First-principles data

Task: estimate the DFT (r2SCAN) result for the (118) surface of PdAgAu [I41/amd].
Answer: surface energy 1.22 J/m²

Q: What does r2SCAN+rVV10 give for the lead disulfide(111) surface [P2] (remark: may be polar)?
A: The surface energy is 0.38 J/m².

Task: estimate the r2SCAN+rVV10 result for the Bi₂MoTe₂(0001) surface [R-3m].
Answer: surface energy 0.29 J/m²

Task: estimate the DFT (r2SCAN) result for the ScRh₂Ga₉(110) surface [I4/m].
Answer: surface energy 0.83 J/m²

Q: What does DFT (PBEsol) give for the Ti₂ReSi(122) surface [Ama2]?
A: The surface energy is 2.44 J/m².

Q: What does DFT (r2SCAN) give for the tristrontium diarsenate(0001) surface [R-3m]?
A: The surface energy is 0.69 J/m².

Q: What does DFT (r2SCAN) give for the mercury(I) molybdate(010) surface [P2/c]?
A: The surface energy is 0.30 J/m².

Task: estimate the DFT (r2SCAN) result for the (101) surface of Ag2ZnTiSe4 [I-42m] (remark: perhaps lowered by a distortion).
Answer: surface energy 0.26 J/m²

Q: What does DFT (r2SCAN) give for the (111) surface of Na4ZnGa12P10 [I-43m] (remark: may be polar)?
A: The surface energy is 0.88 J/m².

Q: What does DFT (r2SCAN) give for the WReSi₂(20-21) surface [P-6m2]?
A: The surface energy is 2.29 J/m².

Q: What does DFT (r2SCAN) give for the (30-2) surface of HfZrO [P21/c]?
A: The surface energy is 2.03 J/m².

Q: What does r2SCAN+rVV10 give for the LuHf₇NiRh₄Ir₃Bi₈(10-14) surface [R3m] (without spin polarization) (remark: may be polar)?
A: The surface energy is 1.69 J/m².

Task: estimate the r2SCAN+rVV10 result for the Pb₄Bi₃(11-21) surface [P6₃/m].
Answer: surface energy 0.47 J/m²

Task: estimate the DFT (r2SCAN) result for the NaBa₄Ge₂ON₅(1-11) surface [P-1].
Answer: surface energy 0.53 J/m²

Task: estimate the DFT (r2SCAN) result for the MnAg₃(111) surface [Pm-3m].
Answer: surface energy 0.99 J/m²

Task: estimate the DFT (r2SCAN) result for the Dy₂Ir₃Al(10-11) surface [R-3m].
Answer: surface energy 1.93 J/m²

Task: estimate the DFT (r2SCAN) result for the ScSbO₄(101) surface [I-4m2] (remark: may be polar).
Answer: surface energy 1.22 J/m²

Task: estimate the r2SCAN+rVV10 result for the PbYBiZrO₆(110) surface [P4bm].
Answer: surface energy 1.16 J/m²

Task: estimate the DFT (r2SCAN) result for the AuBS₂(211) surface [I-42d].
Answer: surface energy 0.13 J/m²

Q: What does DFT (r2SCAN) give for the (11-23) surface of IrBO3 [R-3c]?
A: The surface energy is 2.03 J/m².

Task: estimate the r2SCAN+rVV10 result for the InGaAl₃BiSb₄(11-20) surface [R3m].
Answer: surface energy 0.64 J/m²

Q: What does DFT (r2SCAN) give for the (10-14) surface of YScSe2 [R-3m]?
A: The surface energy is 0.48 J/m².

Task: estimate the DFT (r2SCAN) result for the Li₄CuGa₂(20-25) surface [R-3m].
Answer: surface energy 0.81 J/m²

Task: estimate the r2SCAN+rVV10 result for the (001) surface of GeS2 [C2/c].
Answer: surface energy 0.14 J/m²